{"compound": "cubic Rh3Pt", "space_group": "Pm-3m", "method": "PET-MAD-S 1.6 (machine-learned potential)", "energy difference ΔE with respect to the I4/mmm phase [meV per atom]": 3.12}
{"compound": "hcp In", "space_group": "P63/mmc", "method": "hybrid DFT (HSE06)", "remark": "doubtful: it includes the strain energy of another functional's geometry", "energy difference ΔE with respect to the I4/mmm phase [meV per atom]": 8.12}
{"compound": "tetragonal RbCuS", "space_group": "I4/mmm", "system": "initialized in the I-4m2 phase", "method": "r2SCAN+D4", "energy difference ΔE with respect to the I4/mmm phase [meV per atom]": 0.00}
{"compound": "tetragonal NiCu3", "space_group": "P4/mmm", "method": "hybrid DFT (HSE06)", "remark": "doubtful: it includes the strain energy of another functional's geometry", "energy difference ΔE with respect to the I4/mmm phase [meV per atom]": 6.01}
{"compound": "L12 PdCu3", "space_group": "Pm-3m", "method": "MEAM (force field)", "energy difference ΔE with respect to the I4/mmm phase [meV per atom]": 9.61}